formula  symmetry  system  theory  result
W  Im-3m  adsorbed Cl* on the (110) facet, unreconstructed stepped (5 4 -1) slab, [1-11]-oriented steps, terraces 11.6 Å wide, one Cl adatom every 8.2 Å along the step, bound to 2 terrace W and 1 step-edge W  GGA-PBEsol  Δz above the unrelaxed step-edge atoms 1.85 Å; lateral offset from the unrelaxed step edge toward the lower terrace -1.74 Å; minimum Cl-W distance 2.48 Å
Ir  Fm-3m  solute element W at the (111)-oriented free surface, W substituting for an edge Ir atom of the close-packed B-type step (triangular microfacet) on unreconstructed vicinal (332), terrace width 12.5 Å, one W per 8.1 Å of step  GGA-PBEsol  Δz above the unrelaxed step-edge atoms -0.12 Å; lateral offset from the unrelaxed step edge toward the lower terrace -0.16 Å; minimum W-Ir distance 2.52 Å
Cu  Fm-3m  adsorbed atomic B on the (100) surface, unreconstructed, with the step along [011], on the vicinal (9 -1 1) surface with terraces 11.4 Å wide, one B per 7.6 Å of step, with B at the step, bonded to 2 Cu of the step's foot, 2 Cu of the terrace and 1 Cu of the step's edge  GGA-PBEsol  Δz above the unrelaxed step-edge atoms -1.01 Å; lateral offset from the unrelaxed step edge toward the lower terrace 2.39 Å; minimum B-Cu distance 1.96 Å
Al  Fm-3m  adsorbed C* on the (111) facet, unreconstructed stepped (332), B-step geometry (close-packed, triangular microfacet), terraces of 13.1 Å, C adsorbed at the step at one per 8.5 Å, bonded Al: 1 on the terrace, 1 at the step edge, 2 at the step foot  GGA-PBEsol  Δz above the unrelaxed step-edge atoms -1.36 Å; lateral offset from the unrelaxed step edge toward the lower terrace 1.49 Å; minimum C-Al distance 1.97 Å
TiN  Fm-3m  adsorbed Cu* on the (100) facet, unreconstructed, with the step along [010], on the vicinal (501) surface with terraces 10.5 Å wide, one Cu per 8.4 Å of step, with Cu at the step, bonded to 1 N of the terrace, 1 Ti of the step's edge and 1 Ti of the terrace  GGA-PBEsol  Δz above the unrelaxed step-edge atoms 2.09 Å; lateral offset from the unrelaxed step edge toward the lower terrace -1.82 Å; minimum Cu-N distance 2.21 Å
Rh  Fm-3m  solute Ru on the (111) surface, unreconstructed, with the B step (close-packed, with a triangular microfacet), on the vicinal (332) surface with terraces 12.3 Å wide, one Ru per 8.0 Å of step, with Ru in place of a top-layer Rh atom at the step's foot  GGA-PBEsol  Δz above the unrelaxed step-edge atoms -2.16 Å; lateral offset from the unrelaxed step edge toward the lower terrace 0.79 Å; minimum Ru-Rh distance 2.59 Å
Co  Fm-3m  solute element Ag at the (111)-oriented free surface, vicinal (332) face without reconstruction, 11.3 Å terraces separated by close-packed B ledges (triangular microfacets), one Ag solute per 7.3 Å of ledge, replacing an outermost-layer Co atom at the foot of the ledge  GGA-PBEsol  Δz above the unrelaxed step-edge atoms -1.80 Å; lateral offset from the unrelaxed step edge toward the lower terrace 0.83 Å; minimum Ag-Co distance 2.49 Å